With PET-MAD-S 1.6 (machine-learned potential), we obtain for NaClF2 in R-3m a ΔH_f of -1.59 eV atom⁻¹.
With r2SCAN, we obtain for O6 Pb2 Sc1 V1 in #123 (remark: doubtful: it includes the strain energy of another functional's geometry) a ΔH_f of -2.25 eV atom⁻¹.
Calculations on Ba2SrHf3O9 in Pmm2 with vdW-DF-cx (remark: doubtful: it includes the strain energy of another functional's geometry) yield a ΔH_f of -3.75 eV atom⁻¹.
Calculations on Hf1 O6 Ti5 in #174 with LAK (remark: doubtful: it includes the strain energy of another functional's geometry) yield a ΔH_f of -2.75 eV atom⁻¹.
With MACE-MPA-0 (machine-learned potential), we obtain for As1 O4 Ta1 in #65 a ΔH_f of -2.12 eV atom⁻¹.
Calculations on cubic bismuth fluoride with revPBE+D3 yield a ΔH_f of -2.36 eV atom⁻¹. Measurements on it find a formation enthalpy of -904 kJ/mol (cubic).
Calculations on B5 N6 Sb1 in #8 with LDA (remark: doubtful: it includes the strain energy of another functional's geometry) yield a ΔH_f of -1.27 eV atom⁻¹.
Calculations on YTiO3 in R-3c with PBEsol yield a ΔH_f of -3.28 eV atom⁻¹.
Calculations on Cu2 Ni1 Pt1 in #12 with PBE (remark: doubtful: it includes the strain energy of another functional's geometry) yield a ΔH_f of -0.07 eV atom⁻¹.
With LDA, we obtain for Al3 As3 Mn6 Zr1 in #187 (remark: doubtful: it includes the strain energy of another functional's geometry) a ΔH_f of -0.30 eV atom⁻¹.
With PBE, we obtain for Cu2TiWO6 in R3 a ΔH_f of -1.79 eV atom⁻¹.
Calculations on Al5 Cu1 Mo2 in #123 with r2SCAN (remark: doubtful: it includes the strain energy of another functional's geometry) yield a ΔH_f of -0.31 eV atom⁻¹.
Calculations on Cr2 Cs3 F7 O2 in #15 with PBE+U yield a ΔH_f of -2.73 eV atom⁻¹.
Calculations on Al3 N7 Sc4 in #8 with PBEsol yield a ΔH_f of -1.68 eV atom⁻¹.
With PBEsol, we obtain for Ta2Nb3VN6 in P3m1 (P3m1 order with 0% unlike pairs) a ΔH_f of -1.34 eV atom⁻¹.
Calculations on C2 Nb1 Sn1 in #164 with rev-vdW-DF2 (remark: doubtful: it includes the strain energy of another functional's geometry) yield a ΔH_f of 0.57 eV atom⁻¹.
Calculations on Co1 Fe2 Ga1 in #225 with SevenNet-l3i5 (machine-learned potential) yield a ΔH_f of -0.11 eV atom⁻¹.
With LAK, we obtain for Cd3 Hg1 S6 Zn2 in #8 (remark: doubtful: it includes the strain energy of another functional's geometry) a ΔH_f of -0.82 eV atom⁻¹.
Calculations on NbTa3Si4 in Pmmm with PBE yield a ΔH_f of -0.26 eV atom⁻¹.
Calculations on ScTaO4 in Cmc21 with MACE-MPA-0 (machine-learned potential) yield a ΔH_f of -3.25 eV atom⁻¹.
With WC, we obtain for ordered Zr₀.₂₅Ti₀.₇₅Si in #47 (remark: doubtful: it includes the strain energy of another functional's geometry) a ΔH_f of -0.58 eV atom⁻¹.
With LDA, we obtain for As1 F4 Na1 in #166 a ΔH_f of -2.42 eV atom⁻¹.
Calculations on La3InSi in Pm-3m with PBEsol (remark: doubtful: it includes the strain energy of another functional's geometry) yield a ΔH_f of -0.19 eV atom⁻¹.
With PBE, we obtain for Ba2 Ho1 Te5 V1 in #36 a ΔH_f of -1.46 eV atom⁻¹.